| crystal | case | functional | remark | minimum energy thermochemically required for the reaction at 0 K [eV] |
|---|---|---|---|---|
| gas-phase DI process e⁻ + Fe(CO)₃(NH₃) → 2e⁻ + Fe(CO)₂(NH₃)⁺ + CO | - | B2GP-PLYP-D3(BJ)//ωB97X-D3(BJ) | not checked against measurements; spin-contaminated | 7.42 |
| gas-phase reaction e + ClCN → CCl + N⁺ + 2e | parent molecule: cyanogen chloride | r2SCAN-D4//ωB97X-D3(BJ) | - | 22.51 |
| gas-phase electron-impact dissociative ionization InS + e⁻ → S⁺ + In + 2e⁻ | - | CCSD(T)//ωB97X-D3(BJ) | not checked against measurements | 13.24 |
| loss of F⁻ from Mo(CF₃)F₅ on gas-phase electron attachment to leave neutral Mo(CF₃)F₄ | - | PBE0-D3(BJ)//ωB97X-D3(BJ) | not checked against measurements | 0.15 |
| polar dissociation of an isolated BH₂(CF₃) molecule to BH₂⁺ and CF₃⁻ by electron impact | - | PBE0-D3(BJ)//ωB97X-D3(BJ) | not checked against measurements | 11.15 |
| the gas-phase dissociative ionization e⁻ + GaH(OMe)2 → GaH(OMe) + OCH3⁺ (rearranged) + 2 e⁻ | - | B2GP-PLYP-D3(BJ)//ωB97X-D3(BJ) | not checked against measurements | 11.10 |
| gas-phase dissociative electron attachment e⁻ + WO2(OiPr)2 → WO2(OiPr) + OiPr⁻ | - | r2SCAN-D4//ωB97X-D3(BJ) | not checked against measurements | 3.04 |
| electron-induced heterolytic cleavage AlH(OH) → Al(OH)⁺ + H⁻ in the gas phase | - | r2SCAN-D4//ωB97X-D3(BJ) | not checked against measurements | 9.74 |
| gas-phase dissociative ionization e⁻ + Se(SiMe3) → Se⁺ + SiMe3 + 2 e⁻ | - | CCSD(T)//ωB97X-D3(BJ) | not checked against measurements | 12.98 |
| the gas-phase dissociative electron attachment e⁻ + ZrF4 → ZrF3 + F⁻ | - | ωB97M-V//ωB97X-D3(BJ) | not checked against measurements | 3.37 |
| gas-phase reaction e + GeHI₃ → GeHI₂ + I⁺ + 2e | - | r2SCAN-D4//ωB97X-D3(BJ) | not checked against measurements | 12.81 |
| electron-attachment-induced fragmentation of vapor-phase BOI into BI⁻ and neutral O | - | CCSD(T)//ωB97X-D3(BJ) | not checked against measurements | 7.81 |
| gas-phase dissociative electron attachment e⁻ + AlF3(NHMe2) → AlF2(NHMe2) + F⁻ | - | CCSD(T)//ωB97X-D3(BJ) | not checked against measurements | 3.89 |
| loss of Br⁻ from WO₂Br on gas-phase electron attachment to leave neutral WO₂ | - | r2SCAN-D4//ωB97X-D3(BJ) | not checked against measurements | 1.03 |
| the gas-phase ion-pair formation e⁻ + SiCl2(NMe2) → SiCl2⁻ + NMe2⁺ + e⁻ | - | r2SCAN-D4//ωB97X-D3(BJ) | not checked against measurements; a ground state's spin is unsure; the ion is taken intact, though it has a lower isomer | 9.60 |
| gas-phase electron-impact dissociative ionization e + Ru(O)H → RuO⁺ + H + 2e | - | CCSD(T)//ωB97X-D3(BJ) | not checked against measurements; some of this molecule's thresholds have a large triples correction; a ground state's spin is unsure; spin-contaminated | 11.30 |
| the gas-phase dissociative ionization e⁻ + TeO2F2 → TeO2F⁺ (rearranged) + F + 2 e⁻ | - | PBE0-D3(BJ)//ωB97X-D3(BJ) | not checked against measurements | 13.22 |
| the gas-phase dissociative electron attachment e⁻ + InCl2(NEtMe) → InCl(NEtMe)⁻ + Cl | - | r2SCAN-D4//ωB97X-D3(BJ) | not checked against measurements | 1.21 |
| gas-phase dissociative electron attachment e⁻ + SnCl4(py) → SnCl3(py)⁻ (as loosely held pieces) + Cl | py: pyridine | ωB97M-V//ωB97X-D3(BJ) | not checked against measurements | -0.26 |
| gas-phase dissociative ionization e⁻ + B(allyl)Me2 → BMe2⁺ + allyl + 2 e⁻ | - | PBE0-D3(BJ)//ωB97X-D3(BJ) | not checked against measurements | 9.63 |
| the gas-phase dissociative electron attachment e⁻ + YI2(OH) → YI(OH)⁻ + I | - | ωB97M-V//ωB97X-D3(BJ) | not checked against measurements | 2.67 |
| gas-phase dissociative ionization e⁻ + TiCp(OMe)2 → Ti(OMe)2 + Cp⁺ + 2 e⁻ | - | PBE0-D3(BJ)//ωB97X-D3(BJ) | not checked against measurements | 12.22 |
| gas-phase dissociative ionization e⁻ + C4F10 → n-C3F7 + CF3⁺ + 2 e⁻ | parent molecule: decafluorobutane | ωB97M-V//ωB97X-D3(BJ) | - | 12.84 |
| gas-phase dissociative ionization e⁻ + Si(iPr)Cl2 → Si(iPr)Cl⁺ + Cl + 2 e⁻ | - | ωB97M-V//ωB97X-D3(BJ) | not checked against measurements | 11.48 |
| the gas-phase dissociative ionization e⁻ + HfCl4(NMe3) → HfCl3(NMe3)⁺ + Cl + 2 e⁻ | - | PBE0-D3(BJ)//ωB97X-D3(BJ) | not checked against measurements | 10.38 |
| gas-phase ion-pair formation e⁻ + B(OiPr) → B⁻ + OiPr⁺ (rearranged) + e⁻ | - | CCSD(T)//ωB97X-D3(BJ) | not checked against measurements | 11.70 |
| the gas-phase dissociative electron attachment e⁻ + CoH2F → CoH2⁻ + F | - | r2SCAN-D4//ωB97X-D3(BJ) | not checked against measurements; a ground state's spin is unsure; a species has a lower, rearranged form | 2.11 |
| gas-phase reaction e + ZnI₂ → ZnI + I⁺ + 2e | - | PBE0-D3(BJ)//ωB97X-D3(BJ) | not checked against measurements | 13.53 |
| gas-phase dissociative ionization e⁻ + CuH(vtms) → CuH + SiMe3(vinyl)⁺ + 2 e⁻ | vtms: vinyltrimethylsilane | B2GP-PLYP-D3(BJ)//ωB97X-D3(BJ) | not checked against measurements | 10.52 |
| gas-phase dissociative electron attachment e⁻ + SiCl(OMe) → SiCl + OCH3⁻ | - | ωB97M-V//ωB97X-D3(BJ) | not checked against measurements | 3.36 |
| gas-phase dissociative electron attachment e⁻ + AcOMe → CH3OC(O)CH2 + H⁻ | parent molecule: methyl acetate | PBE0-D3(BJ)//ωB97X-D3(BJ) | not checked against measurements | 3.45 |
| electron-attachment-induced fragmentation of vapor-phase AsO₂H into AsO₂⁻ and neutral H | - | B2GP-PLYP-D3(BJ)//ωB97X-D3(BJ) | not checked against measurements | -1.12 |